Q: What does r²SCAN give for an O atom (bonded to 3 Ga at 1.88 to 1.90 Å) in InGaZnO4 in a low-density amorphous state at 5.53 g/cm³ (undefected host, quenched structure no. 6) (remark: such values missed their lab check; a learned potential made the glass)?
A: The ¹⁷O QCC (C_Q) is 5.13 MHz and the asymmetry parameter η of the electric field gradient tensor is 0.21.